| Formula | Symmetry | System | Functional | Remark | Result |
|---|---|---|---|---|---|
| Li4BaBi2 | R-3m | (10-10) surface, 5.6 Å film | r2SCAN+D3(BJ) | doubtful: the cells may differ in a second way, such as a distortion that only some of them made, so their differences needn't come from the stated change | ionization potential 3.1 eV |
| Hf₄CuGa | P4/mcc | - | DFT (r2SCAN) | - | density of states within about 0.4 eV of the Fermi level 1.052 states/eV per atom |
| Zr₃NbC₂N₂ | R3̄m | - | DFT-PBEsol | - | density of states within about 0.4 eV of the Fermi level 0.308 states/eV per atom |
| CoPtSe₄ | P2/m | isolated sheet, 2-layer slab | PBEsol+DMFT | - | largest lasting moment of a d shell in the paramagnet 0.134 μB; largest instantaneous moment of a d shell 1.336 μB; mass enhancement of the quasiparticles 1.100 |
| NbNi₃ | P6₃/mmc | (0001)-oriented surface, 6.4 Å slab | hybrid DFT (HSE06) | - | density of states within about 0.2 eV of the Fermi level 0.544 states/eV per atom |
| Ir₃Ni₅Si₈ | Cm | - | DFT (LDA) | - | density of states within about 0.4 eV of the Fermi level 0.240 states/eV per atom |
| CrTi₂MoN₄ | P3m1 | (112̄0)-oriented surface, 4.2 Å slab | DFT (r2SCAN) | doubtful: the average over energy may be far from the value at the Fermi level itself, and can even change the other way | density of states within about 0.2 eV of the Fermi level 0.637 states/eV per atom |
| Pt₅Zn₃ | Cmmm | Hg_{Zn} center (next to 8 Pt and 4 Zn), dopant: Hg, 16.7% | SCAN | - | density of states within about 0.4 eV of the Fermi level 0.503 states/eV per atom |
| Ca₅Mg₄Y | P4/mmm | (101)-oriented surface, 11.4 Å slab | DFT (r2SCAN) | - | work function 3.0 eV |
| Y₆AsSb₅ | C2/m | - | MACE-MPA-0 (machine-learned potential) | - | formation energy -1.2 eV/atom |
| CdHgTe₂ | P3m1 | (112̄0)-oriented surface, 6.9 Å slab | r2SCAN+rVV10 | - | computed band gap 1.7 eV |
| BaCa3Pd | P63/mmc | (10-10) surface, 21.1 Å film | vdW-DF2 | doubtful | density of states within about 0.2 eV of the Fermi level 0.943 states/eV per atom |
| ScBiSe | P4/nmm | neutral H interstitial, 24-atom cell | MS-PBEl | - | density of states within about 0.4 eV of the Fermi level 0.492 states/eV per atom |
| Al4NP3 | Amm2 | neutral Al vacancy (next to 4 P), 32-atom cell, from the pure elements | DFT (r2SCAN) | - | formation energy 4.3 eV |
| Mg2V2O7 | C2/m | P substituting for O (4-fold site), 1 in 21 | hybrid DFT (HSE06) | - | computed widest gap near the Fermi level 1.580 eV; computed gap between filled and empty levels 1.580 eV; net spin moment of the cell 1 μB; largest spin moment on one atom 0.404 μB |
| Ba₃As₂Bi | P6̄2m | - | DFT-PBEsol | - | formation energy -1.0 eV/atom |